DFT results

| crystal | symmetry | system | theory | phonon-limited resistivity at 300 K [μΩ cm] | observed |
|---|---|---|---|---|---|
| TaRhCoAl | P4mm, tetragonal | - | DFT-PBEsol | 18.3 | - |
| AlB2-type YB<sub>2</sub> | - | at 6 GPa | DFT-PBEsol | 12.1 | YB2 (P6/mmm) at ambient pressure: resistivity 39 μΩ cm (298 K) |